## Co2Ni3As2, (010) film, about 11 Å thick (on the ordered crystal's own axes), with Fe for the outermost Co
HSE06 results
magnetic moment: 0.76 μB/atom

## CoPd4Fe3 [No. 139]
PBEsol results
magnetic moment: 1.51 μB/atom

## Fe2Al [P-3m1], (0001) surface, 7.6 Å film
LDA results
magnetic moment: 1.34 μB/atom

## CoMnGe [No. 189], (10-10) slab, 21.0 Å slab
PBEsol results
magnetic moment: 1.30 μB/atom

## inverse Heusler CoFe2Ge, (110) slab, 8.0 Å slab
HSE06 results
magnetic moment: 1.87 μB/atom

## VNbS4 [No. 12]
rVV10 results
magnetic moment: 0.27 μB/atom

## Nb3ReSe8 [Cm], sheet, 1 layer
mBEEF results
magnetic moment: 0.00 μB/atom

## CmAs, (001) film, about 12 Å thick, with Sn for the outermost Cm
HSE06 results
magnetic moment: 1.73 μB/atom

## Al3PtCo2, slab model of the (110) surface, ~8 Å thick, indexed on the ordered crystal's axes, outermost Al replaced by Ga
r²SCAN results
magnetic moment: 0.26 μB/atom

## Fe4Pd2Pt3 [Fmm2]
HISS results
remark: doubtful: the cells may differ in a second way, such as a distortion that only some of them made, so their differences needn't come from the stated change
magnetic moment: 1.64 μB/atom

## Co5Fe3 [No. 156]
HSE06 results
magnetic moment: 2.21 μB/atom

## PtNi4 [I4/m]
HSE06 results
magnetic moment: 0.78 μB/atom